Calculated properties

Pb₂SSe₃ (Pm) / PET-OMat-S (machine-learned potential) / V/N: 31.7 Å³ per atom
Ca₂LaNbO₆ (R3), (0001) plane strained biaxially by +2%, remaining dimensions unchanged / MACE-MPA-0 (machine-learned potential) / E_strained − E_unstrained: 10.11 meV/atom / average of the two in-plane principal stresses (tension taken as positive): 5.204 GPa
Ba₄LiZn (P4/mmm) / HSE03+SOC / computed E_gap: 0.00 eV
KAlS2 (P-4m2) / r²SCAN (remark: doubtful) / hole effective mass m_h* harmonically averaged over directions: 1.546 m₀
PoTeSe4 (P2/m) / rVV10 / B_0: 33 GPa
Al₄Nb₄VW₃ (P2/m) / PBEsol / mean density of states in a window of roughly ±0.4 eV centred on E_F: 0.718 states/eV per atom / polycrystalline shear modulus in the Voigt-Reuss-Hill approximation: 88.25 GPa / Hill-averaged Young's modulus: 230.1 GPa / highest zone-center phonon frequency of the computed cell: 521.2 cm⁻¹ / mixing enthalpy with respect to Imma NbVAl and Imma NbWAl: -6.877 meV/atom / Hill-averaged Poisson ratio: 0.304
As₂Ba₂O₈Sr (R-3m) / WC / conduction-band effective mass: 0.40 m₀
CdHg3TeSe3 (Cm) / rSCAN / computed E_gap: 0.00 eV
AlAsB₃N₃ (Cm), fixed AlB₃N₃P cell / HSE06 (remark: doubtful) / computed E_gap: 0.33 eV
GeNNiSr (P4/nmm) / r²SCAN / V/N: 16.3 Å³ per atom
Br₁₂Cs₃Pb₄Rb (Pm) / r2SCAN-L (remark: doubtful: it includes the strain energy of another functional's geometry) / mixing enthalpy with respect to Pnma CsPbBr₃ and Pnma RbPbBr₃: 0.201 meV/atom
Al₃GaLa₄ (Cm) / PBEsol / heat of formation: -0.38 eV per atom
HfSiTa (Fmmm) / HSE06 / mean density of states in a window of roughly ±0.2 eV centred on E_F: 0.450 states/eV per atom
BeS₂Se₂Zn₃ (Cmm2) / AK13 / computed E_gap: 3.62 eV
AlGa₂Zr₆ (P-62m) / HSE06 (remark: doubtful: it includes the strain energy of another functional's geometry) / heat of formation: -0.43 eV per atom
Ba5La (P4/mmm) / r²SCAN / V/N: 58.8 Å³ per atom
chalcopyrite P₂SnZn (I-42d), [110] axis strained uniaxially by -3% / HISS+SOC / computed smallest valence-to-conduction band gap at the same k-point: 1.931 eV [measured: unstrained P2SnZn (I-42d): band gap = 1.45 eV (298 K)]
Al₆AsP₃Sb₂ (P3m1), [0001] axis strained uniaxially by +1% / revTPSS / computed smallest valence-to-conduction band gap at the same k-point: 0.338 eV
L21 AlCu₂Ti / r²SCAN / mean density of states in a window of roughly ±0.2 eV centred on E_F: 0.406 states/eV per atom / ⟨v_F⟩: 5.191 10⁵ m/s / Drude plasma energy ħω_p averaged over directions: 4.861 eV / orientationally averaged ρλ figure of merit: 11.45 10⁻¹⁶ Ω m²
wurtzite InP (P63mc), -0.75% uniaxial strain along [1-100] / PBEsol / E_strained − E_unstrained: 0.387 meV/atom / tension-positive uniaxial stress: -0.660 GPa
Ag₅MgSr (I-4m2) / PET-OMAD-S (machine-learned potential) / heat of formation: -0.21 eV per atom
AgCs₂Se₄Ta (Fddd), [010] axis strained uniaxially by -1% / PBEsol / V/N: 34.0 Å³ per atom
CSbZr₂ (R-3m) / PET-OMat-S (machine-learned potential) (remark: without LO-TO splitting) / top zone-centre optical mode: 541 cm⁻¹
C₂InSTi₄ (P-6m2) / SevenNet-l3i5 (machine-learned potential) / V/N: 13.9 Å³ per atom